Computed values

[GGA-PBEsol] isolated Cu adatom on Zr(0001) at an A step (square microfacet): nearest-neighbour distance to Zr at the foot of the step = 2.64 Å, size of the Hirshfeld local spin moment at the step foot = 0.00 Bohr magnetons